Simulation summary

4H-SiC (P63mc) (started as P63mc (form 2)) was studied in PBEsol, where its energy relative to the R3m structure equals -0.37 meV/atom.